Relaxed structures from a DFT study of N on S's site next to a vacancy of W in WS2 (P63/mmc); 2H polytype, at the measured lattice

They can include metastable forms, forms that only their symmetry keeps from distorting, and reference structures, such as a clean host or a free molecule. Many lattices were held, and may come from another functional. Learned potentials proposed many of the starting structures, and made any amorphous part.

A supercell with the defect (1 N, 47 S and 23 W atoms, net moment 1 μB), relaxed in r2SCAN:
71
Lattice="-9.459 5.4612 0 -9.459 -5.4612 0 3.153 0 12.323" pbc="T T T"
S -7.878 -4.557 1.509
S -12.607 -1.827 1.511
S -9.454 -1.829 1.512
S -6.298 -1.826 1.512
S -3.144 -1.822 1.514
S -14.182 0.905 1.51
S -11.028 0.906 1.509
S -7.879 0.906 1.508
S -4.725 0.905 1.512
S -1.573 0.901 1.515
S -9.458 3.637 1.509
S -6.3 3.634 1.508
W -9.453 -3.65 3.078
W -6.299 -3.649 3.075
W -14.182 -0.917 3.075
W -11.031 -0.916 3.074
W -7.876 -0.916 3.074
W -4.723 -0.916 3.077
W -1.57 -0.917 3.083
W -12.605 1.814 3.074
W -9.452 1.814 3.075
W -6.3 1.813 3.076
W -3.149 1.814 3.078
W -7.875 4.543 3.07
S -7.876 -4.563 4.641
S -12.608 -1.823 4.641
S -9.454 -1.825 4.637
S -6.302 -1.827 4.639
S -3.15 -1.829 4.642
S -14.182 0.903 4.64
S -11.03 0.905 4.639
S -7.876 0.903 4.64
S -4.726 0.905 4.643
S -1.573 0.907 4.643
S -9.447 3.636 4.643
S -6.301 3.635 4.64
S -9.514 -3.576 7.612
S -1.649 -0.893 7.625
S -6.299 -3.676 7.672
S -14.14 -0.861 7.701
S -11.021 -0.868 7.695
S -7.875 -0.936 7.683
S -4.751 -0.944 7.687
S -12.583 1.841 7.695
S -9.44 1.833 7.672
S -6.316 1.77 7.692
S -3.218 1.862 7.709
S -7.781 4.49 7.845
W -7.975 -4.489 9.141
W -9.459 -1.808 9.244
W -3.162 -1.808 9.25
W -1.589 0.925 9.209
W -9.544 3.68 9.152
W -6.314 -1.858 9.255
W -12.603 -1.761 9.268
W -14.12 0.887 9.257
W -11.002 0.947 9.261
W -7.838 0.876 9.251
W -4.786 0.872 9.26
N -7.734 4.491 9.659
S -6.355 -3.76 10.776
S -9.468 -3.671 10.789
S -4.743 -0.951 10.83
S -14.143 -0.876 10.807
S -10.999 -0.876 10.825
S -7.881 -0.942 10.822
S -1.547 -0.875 10.79
S -12.583 1.849 10.825
S -6.315 1.794 10.791
S -3.177 1.835 10.784
S -9.381 1.925 10.782

A supercell with the defect (1 N, 47 S and 23 W atoms, net moment 1 μB), relaxed in HSE06:
71
Lattice="-9.459 5.4612 0 -9.459 -5.4612 0 3.153 0 12.323" pbc="T T T"
S -7.879 -4.557 1.519
S -12.609 -1.827 1.521
S -9.456 -1.829 1.521
S -6.3 -1.826 1.521
S -3.146 -1.823 1.522
S -14.184 0.904 1.52
S -11.03 0.906 1.518
S -7.879 0.906 1.518
S -4.727 0.905 1.522
S -1.574 0.901 1.523
S -9.458 3.636 1.517
S -6.301 3.634 1.518
W -9.454 -3.649 3.074
W -6.301 -3.649 3.073
W -14.184 -0.917 3.074
W -11.032 -0.916 3.071
W -7.877 -0.916 3.071
W -4.724 -0.916 3.074
W -1.571 -0.917 3.078
W -12.607 1.814 3.072
W -9.453 1.814 3.071
W -6.302 1.813 3.075
W -3.15 1.814 3.074
W -7.877 4.543 3.067
S -7.878 -4.562 4.625
S -12.608 -1.824 4.627
S -9.456 -1.825 4.623
S -6.303 -1.827 4.624
S -3.15 -1.829 4.626
S -14.183 0.904 4.625
S -11.031 0.905 4.624
S -7.878 0.903 4.626
S -4.727 0.905 4.628
S -1.574 0.906 4.627
S -9.449 3.635 4.626
S -6.303 3.636 4.626
S -9.518 -3.578 7.624
S -1.648 -0.892 7.639
S -6.304 -3.689 7.693
S -4.753 -0.956 7.691
S -11.012 -0.865 7.702
S -7.875 -0.943 7.691
S -14.111 -0.844 7.704
S -6.315 1.743 7.691
S -12.577 1.844 7.704
S -9.441 1.835 7.683
S -3.222 1.863 7.718
S -7.759 4.473 7.917
W -7.994 -4.49 9.155
W -9.458 -1.811 9.244
W -3.162 -1.806 9.249
W -7.849 0.87 9.246
W -1.594 0.926 9.21
W -9.552 3.678 9.164
W -6.314 -1.862 9.253
W -12.591 -1.756 9.26
W -14.106 0.895 9.261
W -11 0.949 9.259
W -4.794 0.856 9.252
N -7.759 4.512 9.71
S -6.355 -3.758 10.766
S -9.483 -3.663 10.787
S -4.746 -0.956 10.818
S -14.123 -0.858 10.797
S -10.997 -0.874 10.811
S -7.88 -0.944 10.809
S -1.559 -0.871 10.784
S -6.313 1.787 10.763
S -3.188 1.84 10.764
S -12.574 1.856 10.814
S -9.388 1.916 10.774

A supercell with the defect (1 N, 47 S and 23 W atoms, net moment 1 μB), relaxed in PBEsol:
71
Lattice="-9.459 5.4612 0 -9.459 -5.4612 0 3.153 0 12.323" pbc="T T T"
S -7.88 -4.56 1.509
S -12.609 -1.83 1.512
S -9.456 -1.83 1.513
S -6.299 -1.827 1.512
S -3.147 -1.825 1.518
S -14.183 0.903 1.51
S -11.03 0.904 1.51
S -7.881 0.904 1.509
S -4.725 0.902 1.514
S -1.575 0.901 1.518
S -9.459 3.633 1.513
S -6.302 3.633 1.506
W -9.454 -3.651 3.08
W -6.301 -3.652 3.076
W -14.184 -0.919 3.075
W -11.033 -0.919 3.077
W -7.877 -0.918 3.076
W -4.725 -0.918 3.081
W -1.572 -0.919 3.086
W -12.607 1.811 3.078
W -9.453 1.811 3.078
W -6.302 1.812 3.076
W -3.15 1.812 3.081
W -7.877 4.54 3.071
S -7.878 -4.564 4.641
S -12.611 -1.824 4.644
S -9.455 -1.827 4.64
S -6.304 -1.83 4.641
S -3.152 -1.831 4.646
S -14.184 0.899 4.643
S -11.032 0.902 4.642
S -7.876 0.902 4.643
S -4.73 0.904 4.647
S -1.574 0.905 4.646
S -9.449 3.633 4.645
S -6.302 3.633 4.64
S -9.507 -3.576 7.602
S -6.296 -3.65 7.645
S -1.64 -0.901 7.637
S -11.03 -0.866 7.68
S -7.867 -0.908 7.68
S -4.738 -0.935 7.688
S -14.15 -0.846 7.679
S -9.437 1.834 7.688
S -6.29 1.809 7.726
S -12.572 1.857 7.689
S -3.2 1.852 7.694
S -7.753 4.465 7.877
W -7.956 -4.478 9.132
W -6.31 -1.85 9.245
W -9.46 -1.806 9.229
W -14.134 0.897 9.212
W -4.762 0.885 9.249
W -1.58 0.925 9.206
W -9.539 3.673 9.172
W -12.6 -1.776 9.263
W -3.162 -1.806 9.26
W -11.006 0.942 9.26
W -7.842 0.883 9.283
N -7.72 4.504 9.673
S -14.176 -0.928 10.75
S -9.458 -3.662 10.777
S -6.344 -3.746 10.762
S -7.886 -0.955 10.818
S -11.001 -0.886 10.815
S -4.747 -0.935 10.831
S -1.551 -0.871 10.798
S -12.604 1.828 10.817
S -6.337 1.793 10.804
S -3.161 1.829 10.784
S -9.403 1.91 10.8

A supercell with the defect (1 N, 47 S and 23 W atoms, net moment 1 μB), relaxed in RPBE:
71
Lattice="-9.459 5.4612 0 -9.459 -5.4612 0 3.153 0 12.323" pbc="T T T"
S -7.879 -4.558 1.488
S -12.61 -1.827 1.491
S -9.456 -1.828 1.492
S -6.3 -1.825 1.492
S -3.146 -1.822 1.49
S -14.184 0.905 1.49
S -11.029 0.907 1.488
S -7.881 0.907 1.488
S -4.727 0.905 1.492
S -1.575 0.901 1.491
S -9.46 3.637 1.485
S -6.303 3.635 1.487
W -9.455 -3.65 3.073
W -6.301 -3.649 3.072
W -14.185 -0.917 3.072
W -11.033 -0.916 3.071
W -7.877 -0.916 3.071
W -4.724 -0.916 3.073
W -1.571 -0.917 3.077
W -12.607 1.814 3.07
W -9.454 1.815 3.071
W -6.302 1.814 3.073
W -3.15 1.814 3.074
W -7.878 4.543 3.066
S -7.879 -4.562 4.654
S -12.61 -1.823 4.655
S -9.456 -1.825 4.651
S -6.303 -1.827 4.652
S -3.151 -1.828 4.654
S -14.183 0.903 4.654
S -11.032 0.906 4.652
S -7.878 0.904 4.654
S -4.728 0.905 4.657
S -1.575 0.906 4.655
S -9.45 3.637 4.656
S -6.304 3.636 4.654
S -9.502 -3.583 7.604
S -1.638 -0.895 7.615
S -6.296 -3.664 7.654
S -14.146 -0.864 7.681
S -11.024 -0.872 7.678
S -7.875 -0.93 7.667
S -4.746 -0.935 7.672
S -12.586 1.841 7.678
S -9.443 1.83 7.659
S -6.314 1.779 7.678
S -3.207 1.856 7.688
S -7.739 4.467 7.879
W -7.955 -4.485 9.154
W -9.459 -1.808 9.246
W -1.584 0.924 9.214
W -9.54 3.671 9.166
W -6.31 -1.85 9.257
W -12.608 -1.769 9.265
W -3.16 -1.806 9.253
W -14.132 0.891 9.253
W -11.007 0.943 9.263
W -7.841 0.883 9.254
W -4.776 0.885 9.259
N -7.725 4.483 9.706
S -9.462 -3.669 10.81
S -6.349 -3.744 10.803
S -14.166 -0.89 10.806
S -11.006 -0.881 10.841
S -7.881 -0.936 10.84
S -4.74 -0.939 10.847
S -1.547 -0.876 10.813
S -12.59 1.846 10.841
S -6.318 1.813 10.801
S -3.17 1.833 10.804
S -9.391 1.916 10.807
